RPBE on r²SCAN geometries run on Pd on Ti's site in amorphous TiSi, mean over sites (remark: not checked against measurements; a learned potential made the glass; some hops differ from the host atom's; sites were chosen for an easy hop of the host's atom) finished: attractive interaction energy with a neighbouring Ti vacancy (negative if repulsive) = -0.01 eV